At the optB88-vdW//rev-vdW-DF2 level, the reaction CH* → C* + H* on Al/Cu-terminated θ-CuAl2(101) (remark: not checked against measurements; the surface itself rearranges) shows a ΔE_rxn (species adsorbed separately) of 0.30 eV. According to RPBE//rev-vdW-DF2, the reaction Ti(CH3)Cl3* + SiCl3* → Ti(CH3)Cl2* + SiCl4* on Si/Ti-terminated C54-TiSi2(131) (axes a < b < c) (remark: this method puts whole depositions too far uphill) has a ΔE_rxn (species adsorbed separately) of 1.03 eV.